{"formula": "dissociative attachment (e + NS → N + S⁻, gas phase)", "xc": "CCSD(T)//ωB97X-D3(BJ)", "remark": "not checked against measurements", "thermochemical reaction threshold ΔE(0 K) [eV]": 2.68}
{"formula": "OSG (SiCOH) with one methyl group per Si atom (modeled as Si22C22O33H66)", "case": "reaction Si-CH3 + H2O → Si-OH + CH4 of one molecule with one Si-CH3 bond, a single 1.83 Å bond, picked for its low product energy, between the attacked Si (bound to 3 O, 1 C) and the leaving C (bound to 3 H, 1 Si, angles to the bond 108°, 111°, 113°)", "xc": "rev-vdW-DF2 on r2SCAN+rVV10 geometries", "remark": "barely checked against measurements; the glass is a bond-switching model; probably about 0.2 eV too low, to judge by coupled cluster on molecules", "ΔE‡ (relative to the separated gas molecule and glass) [eV]": 1.91, "reaction barrier measured from the molecule's most stable state beside the bond [eV]": 1.89}
{"formula": "Pca2₁ Hf0.5Zr0.5O2 with 6.25% Zn on cation sites, compensated by vacancies on 3.12% of O sites", "case": "zero external stress, random alloy modelled by one Hf15Zr15Zn2O62 SQS", "xc": "r2SCAN+rVV10", "remark": "not checked against measurements", "a-axis lattice constant [angstrom]": 5.225, "b-axis lattice parameter [angstrom]": 5.044, "unit-cell parameter c [angstrom]": 5.079}
{"formula": "OH-covered Cu2O(100) (5.6 bridging OH per nm²), a model for native Cu oxide", "case": "reaction Ru(tmm)(CO)3 → Ru(tmm)(CO)2* + CO (Ru(tmm)(CO)3 = tricarbonyl(trimethylenemethane)ruthenium) at a full inhibitor layer of acetic acid (bound by AcOH + OH* → C2H3O2* + H2O; 5.6 per nm²), less one molecule per cell,, supercell area 1.43 nm², p_gas = 10 Pa", "xc": "transition-state theory on rev-vdW-DF2//r2SCAN+rVV10", "remark": "not checked against measurements; with estimated vibrations", "log10 of the rate constant from the adsorbed state in s⁻¹ at 250 °C": -12.4}
{"formula": "CH2NH adsorbed on Ni(111)", "xc": "detailed balance with unit sticking on rev-vdW-DF2", "remark": "this method missed its lab check on binding energies", "base-10 logarithm of the desorption rate constant in s⁻¹ at 200 °C": 3.6, "base-10 logarithm of the desorption rate constant in s⁻¹ at 300 °C": 6.0, "base-10 logarithm of the desorption rate constant in s⁻¹ at 400 °C": 7.7}
{"formula": "bare (-111) surface of monoclinic HfO2", "case": "C atom (bonded to 3 H and C) of intact adsorbed acetic acid, areal coverage of 0.76 per square nanometer", "xc": "r2SCAN ΔSCF on r2SCAN+rVV10 geometries", "remark": "its lab check passed, but had no case like this; at best metastable, as a reacted form is lower", "C 1s BE (vs. E_vac of the adsorbate-free surface, one-point calibration to experiment) [eV]": 290.08}
{"formula": "cubic BN", "case": "iron atom occupying a boron lattice site (Fe_B), charge state +1", "xc": "r²SCAN", "d_Fe–N (4 nearest N) [angstrom]": 1.74, "Fe–N stretching force constant for the 4 nearest N neighbors [eV/Å²]": 23.9}
{"formula": "wurtzite GaN with Dy on 16.7% of the cation sites", "case": "stress-free, one quasi-random Ga40Dy8N48 cell, single domain", "xc": "r²SCAN", "remark": "not checked against measurements", "stress-form piezoelectric constant (e33) [C m⁻²]": 1.19, "stress-form piezoelectric constant (e31) [C m⁻²]": -0.52, "stress-form piezoelectric constant (e15) [C m⁻²]": -0.31, "piezoelectric modulus e31,f of a laterally clamped film [C m⁻²]": -0.98}